Simulation summary

* güggenite (Cu₂MgO₃): r²SCAN rms vibrational amplitude of copper along a single axis at T = 0 K 0.041 Å, rms vibrational amplitude of magnesium along a single axis at T = 0 K 0.050 Å, rms vibrational amplitude of oxygen along a single axis at T = 0 K 0.054 Å
* BaAu₂O₄ in I4₁/a: r²SCAN rms vibrational amplitude of barium along a single axis at T = 0 K 0.037 Å, rms vibrational amplitude of gold along a single axis at T = 0 K 0.029 Å, rms vibrational amplitude of oxygen along a single axis at T = 0 K 0.056 Å
* CuInTeS in I212121: r²SCAN+rVV10 rms vibrational amplitude of copper along a single axis at T = 0 K 0.055 Å, rms vibrational amplitude of indium along a single axis at T = 0 K 0.042 Å, rms vibrational amplitude of tellurium along a single axis at T = 0 K 0.040 Å, rms vibrational amplitude of sulfur along a single axis at T = 0 K 0.052 Å
* leningradite PbCu₃V₂O₈Cl₂: r²SCAN rms vibrational amplitude of lead along a single axis at T = 0 K 0.039 Å, rms vibrational amplitude of copper along a single axis at T = 0 K 0.044 Å, rms vibrational amplitude of vanadium along a single axis at T = 0 K 0.038 Å, rms vibrational amplitude of oxygen along a single axis at T = 0 K 0.060 Å, rms vibrational amplitude of chlorine along a single axis at T = 0 K 0.062 Å
* Tl₂TiO₃ in Pnma: r²SCAN rms vibrational amplitude of thallium along a single axis at T = 0 K 0.042 Å, rms vibrational amplitude of titanium along a single axis at T = 0 K 0.041 Å, rms vibrational amplitude of oxygen along a single axis at T = 0 K 0.066 Å
* AgBi₅Se₈ in F-43m: r²SCAN+rVV10 rms vibrational amplitude of silver along a single axis at T = 0 K 0.053 Å, rms vibrational amplitude of bismuth along a single axis at T = 0 K 0.041 Å, rms vibrational amplitude of selenium along a single axis at T = 0 K 0.050 Å
* marcasite-type FeP2 in Pnnm: r²SCAN rms vibrational amplitude of iron along a single axis at T = 0 K 0.033 Å, rms vibrational amplitude of phosphorus along a single axis at T = 0 K 0.041 Å
* SrZn(OH)₄·H₂O in P-1: r²SCAN rms vibrational amplitude of strontium along a single axis at T = 0 K 0.045 Å, rms vibrational amplitude of zinc along a single axis at T = 0 K 0.049 Å, rms vibrational amplitude of oxygen along a single axis at T = 0 K 0.070 Å, rms vibrational amplitude of hydrogen along a single axis at T = 0 K 0.142 Å
* Mg₂Se₃O₈ in C2/c: r²SCAN rms vibrational amplitude of magnesium along a single axis at T = 0 K 0.053 Å, rms vibrational amplitude of selenium along a single axis at T = 0 K 0.041 Å, rms vibrational amplitude of oxygen along a single axis at T = 0 K 0.060 Å
* CaPtSb in Pnma: r²SCAN rms vibrational amplitude of calcium along a single axis at T = 0 K 0.051 Å, rms vibrational amplitude of platinum along a single axis at T = 0 K 0.035 Å, rms vibrational amplitude of antimony along a single axis at T = 0 K 0.035 Å
* CsNdS₂ in P6₃/mmc: r²SCAN+rVV10 rms vibrational amplitude of cesium along a single axis at T = 0 K 0.046 Å, rms vibrational amplitude of neodymium along a single axis at T = 0 K 0.036 Å, rms vibrational amplitude of sulfur along a single axis at T = 0 K 0.053 Å
* Ta₅As₄ in I4/m: r²SCAN rms vibrational amplitude of tantalum along a single axis at T = 0 K 0.027 Å, rms vibrational amplitude of arsenic along a single axis at T = 0 K 0.036 Å
* La3Ni4Ga2 in C2/m: r²SCAN rms vibrational amplitude of lanthanum along a single axis at T = 0 K 0.041 Å, rms vibrational amplitude of nickel along a single axis at T = 0 K 0.050 Å, rms vibrational amplitude of gallium along a single axis at T = 0 K 0.045 Å
* wadeite-type Rb₂TiSi₃O₉: r²SCAN rms vibrational amplitude of rubidium along a single axis at T = 0 K 0.050 Å, rms vibrational amplitude of titanium along a single axis at T = 0 K 0.038 Å, rms vibrational amplitude of silicon along a single axis at T = 0 K 0.041 Å, rms vibrational amplitude of oxygen along a single axis at T = 0 K 0.059 Å
* dolomite-type MgSn(BO₃)₂: r²SCAN rms vibrational amplitude of magnesium along a single axis at T = 0 K 0.050 Å, rms vibrational amplitude of tin along a single axis at T = 0 K 0.030 Å, rms vibrational amplitude of boron along a single axis at T = 0 K 0.050 Å, rms vibrational amplitude of oxygen along a single axis at T = 0 K 0.052 Å
* InTe in R3m: r²SCAN+rVV10 rms vibrational amplitude of indium along a single axis at T = 0 K 0.045 Å, rms vibrational amplitude of tellurium along a single axis at T = 0 K 0.043 Å
* Sr₂FeO₃ in Immm: r²SCAN+U rms vibrational amplitude of strontium along a single axis at T = 0 K 0.038 Å, rms vibrational amplitude of iron along a single axis at T = 0 K 0.040 Å, rms vibrational amplitude of oxygen along a single axis at T = 0 K 0.061 Å
* YCoAl₂ in Cmcm: r²SCAN rms vibrational amplitude of yttrium along a single axis at T = 0 K 0.040 Å, rms vibrational amplitude of cobalt along a single axis at T = 0 K 0.042 Å, rms vibrational amplitude of aluminum along a single axis at T = 0 K 0.052 Å
* Ca₃P₂ in C2/m: r²SCAN+rVV10 rms vibrational amplitude of calcium along a single axis at T = 0 K 0.054 Å, rms vibrational amplitude of phosphorus along a single axis at T = 0 K 0.055 Å
* NaB₃H₈ in Pmn2₁: r²SCAN+rVV10 rms vibrational amplitude of sodium along a single axis at T = 0 K 0.086 Å, rms vibrational amplitude of boron along a single axis at T = 0 K 0.078 Å, rms vibrational amplitude of hydrogen along a single axis at T = 0 K 0.151 Å
* Pd₄S in P-42₁c: r²SCAN rms vibrational amplitude of palladium along a single axis at T = 0 K 0.039 Å, rms vibrational amplitude of sulfur along a single axis at T = 0 K 0.049 Å
* VCoAs in Pnma: r²SCAN rms vibrational amplitude of vanadium along a single axis at T = 0 K 0.041 Å, rms vibrational amplitude of cobalt along a single axis at T = 0 K 0.037 Å, rms vibrational amplitude of arsenic along a single axis at T = 0 K 0.034 Å
* 3R β-CuSCN: r²SCAN rms vibrational amplitude of copper along a single axis at T = 0 K 0.055 Å, rms vibrational amplitude of carbon along a single axis at T = 0 K 0.069 Å, rms vibrational amplitude of nitrogen along a single axis at T = 0 K 0.078 Å, rms vibrational amplitude of sulfur along a single axis at T = 0 K 0.054 Å
* MgCdTe2 in Pm: r²SCAN+rVV10 rms vibrational amplitude of magnesium along a single axis at T = 0 K 0.064 Å, rms vibrational amplitude of cadmium along a single axis at T = 0 K 0.049 Å, rms vibrational amplitude of tellurium along a single axis at T = 0 K 0.045 Å